PBEsol on HSE06 geometries predicts that a C–Zr defect pair (C_O–Zr_Hf) in monoclinic hafnium oxide (P21/c, monoclinic) (charge +3, spin 1/2, on the O site with 3 Hf at a mean 2.08 Å, about C1 symmetry, nucleus: Hf with 6 O at 2.06 to 2.19 Å and 1 C at 2.31 Å, 2.31 Å from the atom with the most spin) (remark: the isotropic part lacks core polarization) has an isotropic hyperfine coupling constant of ¹⁷⁷Hf of 13.4 MHz and a ¹⁷⁷Hf anisotropic hyperfine parameter b (A∥ = a + 2b) of 10.3 MHz.
PBEsol on HSE06 geometries predicts that a P–vacancy defect pair (P_Si–V_Si) in tetragonal hafnium silicate (I41/amd, tetragonal) (charge 0, spin 1/2, about C1 symmetry, nucleus: Hf with 8 O at 1.94 to 2.39 Å, 4.29 Å from the atom with the most spin) (remark: the isotropic part lacks core polarization) has an isotropic hyperfine coupling constant of ¹⁷⁷Hf of 8.57 MHz and a ¹⁷⁷Hf anisotropic hyperfine parameter b (A∥ = a + 2b) of 0.97 MHz.
r²SCAN on HSE06 geometries predicts that an Al–F defect pair (Al_Hf–F_O) in HZO (Pc, monoclinic) (polar orthorhombic phase, Hf and Zr in alternate (001) planes, charge +1, spin 1/2, on the O site with 2 Hf and 1 Zr at a mean 2.11 Å, about C1 symmetry, nucleus: Hf with 7 O at 2.01 to 2.46 Å, 2.46 Å from the atom with the most spin) (remark: a lower, rearranged state exists; the isotropic part lacks core polarization) has an isotropic hyperfine coupling constant of ¹⁷⁷Hf of -9.03 MHz and a ¹⁷⁷Hf anisotropic hyperfine parameter b (A∥ = a + 2b) of -0.68 MHz.
PBEsol on HSE06 geometries predicts that a Hf dopant on a Ga site (Hf_Ga) in zinc blende gallium phosphide (charge -1, spin 1, about C3v symmetry, nucleus: Hf with 4 P at 2.48 to 2.49 Å, part of the defect and with the most spin) (remark: hardly checked against measurements for such a metal; the orbital term is left out, and may be large; the isotropic part lacks core polarization) has an isotropic hyperfine coupling constant of ¹⁷⁷Hf of 2.89 MHz and a ¹⁷⁷Hf anisotropic hyperfine parameter b (A∥ = a + 2b) of -0.92 MHz.
PBEsol on HSE06 geometries predicts that a Cl–Hf defect pair (Cl_O–Hf_Al) in α-alumina (charge +1, spin 1/2, about C1 symmetry, nucleus: Hf with 5 O at 2.00 to 2.22 Å and 1 Cl at 2.37 Å, part of the defect and with the most spin) (remark: hardly checked against measurements for such a metal; the orbital term is left out, and may be large; the isotropic part lacks core polarization) has an isotropic hyperfine coupling constant of ¹⁷⁷Hf of -19.2 MHz and a ¹⁷⁷Hf anisotropic hyperfine parameter b (A∥ = a + 2b) of -18.3 MHz.